First-principles data

Zr5Ag (P4/mmm)
functional: PET-OMat-S (machine-learned potential)
formation enthalpy: -0.04 eV/atom

Cu4Pd2AuSn (Amm2)
functional: mBEEF
remark: doubtful: it includes the strain energy of another functional's geometry
formation enthalpy: -0.22 eV/atom

Pt4Ti3Si4 (Immm)
functional: DFT-PBEsol
formation enthalpy: -0.90 eV/atom

Zn3HgCdTe5 (R3m)
functional: DFT-HSE06
formation enthalpy: -0.53 eV/atom

Zn3Pt4Sc2 (C2/m)
functional: rSCAN
remark: doubtful: it includes the strain energy of another functional's geometry
formation enthalpy: -0.92 eV/atom

Co16Ru4ZrHf3 (P-43m)
functional: DFT-PBEsol
formation enthalpy: -0.18 eV/atom

Ir3Ru2NiBa3Sb4As2 (C2)
functional: DFT-HSE06
remark: doubtful: it includes the strain energy of another functional's geometry
formation enthalpy: -0.64 eV/atom

Ir2In5 (C2/c)
functional: DFT (LDA)
remark: doubtful: it includes the strain energy of another functional's geometry
formation enthalpy: -0.13 eV/atom

SnNb8 (I4/mmm)
functional: DFT-PBEsol
formation enthalpy: -0.05 eV/atom

Al2SiS (I-42d)
functional: MACE-MPA-0 (machine-learned potential)
formation enthalpy: -0.37 eV/atom

MoNbS3Se (Cm)
functional: r2SCAN+D3(BJ)
remark: doubtful: it includes the strain energy of another functional's geometry
formation enthalpy: -1.08 eV/atom

Cu2PtTi (P21/m)
functional: SCAN+rVV10
remark: doubtful: it includes the strain energy of another functional's geometry
formation enthalpy: -0.56 eV/atom

Ga2Au8Sc (P-1)
functional: MACE-MPA-0 (machine-learned potential)
formation enthalpy: -0.29 eV/atom

Al5InSbAs5 (Pm)
functional: PET-MAD-S 1.6 (machine-learned potential)
formation enthalpy: -0.49 eV/atom

InPdRhY (F-43m)
functional: DFT-HSE06
remark: doubtful: it includes the strain energy of another functional's geometry
formation enthalpy: -0.94 eV/atom

Hf4C2AsSe (P-6m2)
functional: DFT-r2SCAN
formation enthalpy: -1.24 eV/atom